r2SCAN gives orthorhombic CsAg₂F₇ in No. 26 a relative mass loss Δm/m_0 for the first F₂ release step of 2.0 %. r2SCAN predicts that Li2RhF7 in C2/c has a relative mass loss Δm/m_0 for the first F₂ release step of 7.6 %.